Task: estimate the r²SCAN result for monoclinic YInGe₂O₇ (space group C2) ((001) in-plane biaxial strain of +2%).
Answer: strain energy 6.045 meV atom⁻¹ and direction-averaged in-plane stress σ_ip (positive for tension) 3.572 GPa

Task: estimate the PET-OMat-S (machine-learned potential) result for monoclinic intermetallic Lu₃HfPd₄ (space group Cm) ([001] axis strained by +1.6%, remaining dimensions unchanged).
Answer: strain energy 2.470 meV atom⁻¹ and σ_uniaxial (tensile > 0) 2.356 GPa

Q: What does WC give for BeZnGe2As4 (space group I-4) (+1% uniaxial strain along [110])?
A: The strain energy is 0.745 meV atom⁻¹ and the σ_uniaxial (tensile > 0) is 1.153 GPa.

Task: estimate the r²SCAN result for triclinic aluminum gallium oxide (Al₃GaO₄) (space group P1) (-2.4% axial strain in the [001] direction).
Answer: strain energy 3.773 meV atom⁻¹ and σ_uniaxial (tensile > 0) -3.368 GPa

Task: estimate the GGA-PBEsol result for trigonal Zn₂Cd₄SeTe₅ (space group P3m1) (+3% biaxial strain in (0001), no Poisson relaxation).
Answer: strain energy 16.66 meV atom⁻¹ and direction-averaged in-plane stress σ_ip (positive for tension) 2.686 GPa

Q: What does r²SCAN give for monoclinic barium calcium tungsten oxide (Ba₂CaWO₆) (space group C2/m) (+2% axial strain in the [001] direction)?
A: The strain energy is 2.997 meV atom⁻¹ and the σ_uniaxial (tensile > 0) is 3.214 GPa.

Q: What does AM05 give for monoclinic In₃AsS₃ (space group Cm) (+4.5% axial strain in the [001] direction)?
A: The strain energy is 7.800 meV atom⁻¹ and the σ_uniaxial (tensile > 0) is 1.953 GPa.

Task: estimate the r²SCAN result for monoclinic magnesium zinc mercury oxide (MgZnHgO₃) (space group P2/m) (+1% axial strain in the [001] direction).
Answer: strain energy 0.112 meV atom⁻¹ and σ_uniaxial (tensile > 0) 0.460 GPa

Task: estimate the SOGGA result for CdZn4Se4Te (space group R3m) (-0.8% biaxial strain in the (11-20) plane).
Answer: strain energy 1.087 meV atom⁻¹ and direction-averaged in-plane stress σ_ip (positive for tension) -0.815 GPa

Task: estimate the r²SCAN result for rock-salt AgCl (space group Fm-3m) (+0.8% uniaxial strain along [111]).
Answer: strain energy 0.070 meV atom⁻¹ and σ_uniaxial (tensile > 0) 0.132 GPa

Task: estimate the r²SCAN+D3(BJ) result for rhombohedral Ra₂AsI (space group R3̄m) (-1% axial strain in the [112̄0] direction).
Answer: strain energy 0.463 meV atom⁻¹ and σ_uniaxial (tensile > 0) -0.327 GPa

Q: What does r²SCAN give for rhombohedral magnesium scandium tantalum oxide (Mg₂ScTaO₆) (space group R3) ((0001) in-plane biaxial strain of -0.75%)?
A: The strain energy is 1.431 meV atom⁻¹ and the direction-averaged in-plane stress σ_ip (positive for tension) is -2.809 GPa.

Q: What does r²SCAN give for trigonal MgGeN₂ (space group P3m1) (-3% axial strain in the [0001] direction)?
A: The strain energy is 9.390 meV atom⁻¹ and the σ_uniaxial (tensile > 0) is -7.954 GPa.

Task: estimate the CHGNet 0.3.0 (machine-learned potential) result for AlBN2 (space group Pmc21) (+0.5% biaxial strain in the (001) plane).
Answer: strain energy 0.575 meV atom⁻¹ and direction-averaged in-plane stress σ_ip (positive for tension) 2.016 GPa

Q: What does GAM give for 3C-SiC (space group F-43m) (+4.5% biaxial strain in the (111) plane)?
A: The strain energy is 67.97 meV atom⁻¹ and the direction-averaged in-plane stress σ_ip (positive for tension) is 21.81 GPa.

Task: estimate the optPBE-vdW result for rhombohedral indium gallium zinc oxide (InGaZnO₄) (space group R3m) (-1.5% axial strain in the [112̄0] direction).
Answer: strain energy 1.309 meV atom⁻¹ and σ_uniaxial (tensile > 0) -2.324 GPa

Task: estimate the r²SCAN+SOC result for trigonal strontium bismuth sulfide (SrBi₂S₆) (space group P3̄1m) (+2% axial strain in the [11̄00] direction).
Answer: strain energy 1.008 meV atom⁻¹ and σ_uniaxial (tensile > 0) 0.546 GPa

Task: estimate the PET-OMAD-S (machine-learned potential) result for ReB2-type RuB₂ (space group P6₃/mmc) (+2% axial strain in the [0001] direction).
Answer: strain energy 6.515 meV atom⁻¹ and σ_uniaxial (tensile > 0) 12.05 GPa

Task: estimate the GGA-PBEsol result for trigonal Ga₂AlP₂As (space group P3m1) ((0001) in-plane biaxial strain of +3.6%).
Answer: strain energy 27.52 meV atom⁻¹ and direction-averaged in-plane stress σ_ip (positive for tension) 5.650 GPa

Q: What does PET-OMat-S (machine-learned potential) give for orthorhombic Al₃NPAs (space group Imm2) (+1% axial strain in the [010] direction)?
A: The strain energy is 0.807 meV atom⁻¹ and the σ_uniaxial (tensile > 0) is 1.461 GPa.

Q: What does r²SCAN give for rhombohedral magnesium cadmium oxide (MgCdO₂) (space group R3̄m) ((0001) in-plane biaxial strain of +1.6%)?
A: The strain energy is 4.786 meV atom⁻¹ and the direction-averaged in-plane stress σ_ip (positive for tension) is 4.400 GPa.

Task: estimate the r²SCAN+rVV10 result for monoclinic Sn₂Ge₂SSe₃ (space group Pm) ((001) in-plane biaxial strain of +2%).
Answer: strain energy 4.797 meV atom⁻¹ and direction-averaged in-plane stress σ_ip (positive for tension) 1.482 GPa

Task: estimate the rev-vdW-DF2 result for trigonal yttrium scandium gold germanide (YScAu₂Ge₂) (space group P3m1) (+1.6% biaxial strain in (0001), no Poisson relaxation).
Answer: strain energy 8.300 meV atom⁻¹ and direction-averaged in-plane stress σ_ip (positive for tension) 4.122 GPa

Q: What does PET-OMAD-S+D3(BJ) (machine-learned potential) give for monoclinic barium bismuth oxide (BaBi₂O₄) (space group C2/m) ((100) in-plane biaxial strain of +1.2%)?
A: The strain energy is 1.407 meV atom⁻¹ and the direction-averaged in-plane stress σ_ip (positive for tension) is 0.993 GPa.